Simulation summary

When one impact of a neutral 25 eV He atom on bare (100) face of W (normally incident, aimed 0.53 Å from a top-layer W atom and 1.73 Å from one 1.5 Å deep, substrate temperature 0 K, depths relative to the highest substrate atom, negative above it) is calculated with r2SCAN molecular dynamics (remark: one trajectory, not a mean), the projectile depth d(t = 13.1 fs) is -1.13 Å, the projectile depth d(t = 17.1 fs) is -1.61 Å, the projectile depth d(t = 20.9 fs) is -2.12 Å, the projectile depth d(t = 24.8 fs) is -2.65 Å and the projectile depth d(t = 28.6 fs) is -3.18 Å.

We ran r2SCAN molecular dynamics on one impact of a neutral 50 eV Ar atom on Si(100)-2×1 fully covered by Br-Si-Si-Br dimers (incident along the normal, aimed at a point 0.1 Å from the highest atom, which is Br, on a line that passes 0.10 Å from Br 2.1 Å above the top and 0.70 Å from Si at the top, slab at 0 K, depths below the host's highest atom, negative above it) (remark: one trajectory, not a mean) and found that its projectile depth d(t = 0.8 fs) is -5.97 Å, its projectile depth d(t = 5 fs) is -5.32 Å, its projectile depth d(t = 9.2 fs) is -4.67 Å, its projectile depth d(t = 13.5 fs) is -4.02 Å, its projectile depth d(t = 19.5 fs) is -3.32 Å and its projectile depth d(t = 33.1 fs) is -3.81 Å.

We ran r2SCAN molecular dynamics on one impact of a neutral 6.8 eV Xe atom on bare (111) face of Pt (incident at 30° from the normal, on a line that passes 0.39 Å from Pt at the top and 0.99 Å from Pt 2.3 Å below the top, slab at 0 K, depths below the host's highest atom, negative above it) (remark: one trajectory, not a mean) and found that its projectile depth d(t = 1.3 fs) is -4.32 Å, its projectile depth d(t = 24 fs) is -3.69 Å, its projectile depth d(t = 44.4 fs) is -3.13 Å, its projectile depth d(t = 65 fs) is -2.57 Å, its projectile depth d(t = 87 fs) is -2.03 Å and its projectile depth d(t = 97.5 fs) is -1.87 Å.

When one impact of a neutral 15 eV Ar atom on bare (110) face of Mo (0° off normal, aimed 0.1 Å from the center of the most open top-layer hollow, initial line of flight 1.56 and 1.72 Å from two top Mo atoms, T$_{sub}$ = 0 K, depth w.r.t. the uppermost host atom (+ below, − above)) is calculated with r2SCAN molecular dynamics (remark: one trajectory, not a mean), the projectile depth d(t = 1.3 fs) is -3.94 Å, the projectile depth d(t = 8.9 fs) is -3.29 Å, the projectile depth d(t = 16.6 fs) is -2.64 Å, the projectile depth d(t = 24.4 fs) is -1.99 Å, the projectile depth d(t = 32.9 fs) is -1.35 Å and the projectile depth d(t = 41.6 fs) is -0.86 Å.

When one impact of a neutral 25 eV Ar atom on rearranged form of amorphous Si3N4 with F and NH (incident along the normal, on a line that passes 0.33 Å from H 1.0 Å below the top and 0.78 Å from N 1.8 Å below the top, slab at 0 K, depths below the host's highest atom, negative above it) is calculated with r2SCAN molecular dynamics (remark: one trajectory, not a mean; a learned potential made the glass), the projectile depth d(t = 1.2 fs) is -1.97 Å, the projectile depth d(t = 7.1 fs) is -1.32 Å, the projectile depth d(t = 13 fs) is -0.67 Å, the projectile depth d(t = 19.1 fs) is -0.05 Å, the projectile depth d(t = 23.4 fs) is 0.33 Å and the projectile depth d(t = 26.9 fs) is 0.59 Å.

When one impact of a neutral 36 eV Ar atom on C(0001) (graphite) (perpendicular impact on a slab at 0 K, lateral offsets of 0.08 and 1.36 Å from two uppermost C atoms, depth positive below the highest host atom and negative above) is calculated with r2SCAN molecular dynamics (remark: one trajectory, not a mean), the projectile depth d(t = 1 fs) is -3.42 Å, the projectile depth d(t = 5.9 fs) is -2.77 Å, the projectile depth d(t = 10.9 fs) is -2.12 Å, the projectile depth d(t = 16.2 fs) is -1.48 Å, the projectile depth d(t = 21.7 fs) is -0.99 Å and the projectile depth d(t = 24.6 fs) is -0.82 Å.

When one impact of a neutral 25 eV Ar atom on adsorbate-free monoclinic HfO$_2$($\bar{1}$11) (incident along the normal, aimed at a point 0.1 Å from the highest Hf atom, on a line that passes 1.69 Å from O at the top and 0.10 Å from Hf 0.9 Å below the top, slab at 0 K, depths below the host's highest atom, negative above it) is calculated with r2SCAN molecular dynamics (remark: one trajectory, not a mean), the projectile depth d(t = 1.2 fs) is -3.52 Å, the projectile depth d(t = 7.1 fs) is -2.87 Å, the projectile depth d(t = 13 fs) is -2.22 Å, the projectile depth d(t = 19 fs) is -1.57 Å, the projectile depth d(t = 25.2 fs) is -0.93 Å and the projectile depth d(t = 31.1 fs) is -0.60 Å.

When one impact of a neutral 25 eV H atom on monolayer MoS$_2$ (perpendicular impact on a slab at 0 K, lateral offsets of 1.44 and 1.89 Å from two uppermost S atoms, depth positive below the highest host atom and negative above) is calculated with r2SCAN molecular dynamics (remark: one trajectory, not a mean), the projectile depth d(t = 5.6 fs) is 1.12 Å, the projectile depth d(t = 6.1 fs) is 1.48 Å, the projectile depth d(t = 7.4 fs) is 2.37 Å, the projectile depth d(t = 9.3 fs) is 3.62 Å, the projectile depth d(t = 10.2 fs) is 4.25 Å and the projectile depth d(t = 12 fs) is 5.50 Å.

We ran r2SCAN molecular dynamics on one impact of a neutral 15 eV Ar atom on bare (111) face of Cu (0° off normal, aimed 0.1 Å from the center of the most open top-layer hollow, initial line of flight 1.36 and 1.47 Å from two top Cu atoms, T$_{sub}$ = 0 K, depth w.r.t. the uppermost host atom (+ below, − above)) (remark: one trajectory, not a mean) and found that its projectile depth d(t = 65.5 fs) is -0.85 Å, its projectile depth d(t = 88.9 fs) is -1.44 Å, its projectile depth d(t = 110.4 fs) is -2.10 Å, its projectile depth d(t = 130.5 fs) is -2.75 Å and its projectile depth d(t = 150.5 fs) is -3.40 Å.

We ran r2SCAN molecular dynamics on one impact of a neutral 25 eV Ar atom on rearranged form of amorphous SiO2 with F (incident along the normal, on a line that passes 0.56 Å from F 1.4 Å below the top and 0.92 Å from Si 2.3 Å below the top, slab at 0 K, depths below the host's highest atom, negative above it) (remark: one trajectory, not a mean; a learned potential made the glass) and found that its projectile depth d(t = 1.2 fs) is -1.81 Å, its projectile depth d(t = 7.1 fs) is -1.16 Å, its projectile depth d(t = 13.1 fs) is -0.52 Å, its projectile depth d(t = 19.8 fs) is 0.12 Å, its projectile depth d(t = 30.8 fs) is 0.70 Å and its projectile depth d(t = 48 fs) is 1.15 Å.